{"formula": "otherwise H-saturated Si(110) surface", "case": "band of the umbrella of SiH3 bonded to Ge (one mode per cell) at the reacting site before the step SiH3* → SiH* + H2(g) (at two bonded surface atoms (Ge-SiH3 and Ge-H)), slab model with a cell area of 1.3 nm²", "xc": "rev-vdW-DF2", "harmonic wavenumber [cm-1]": 834}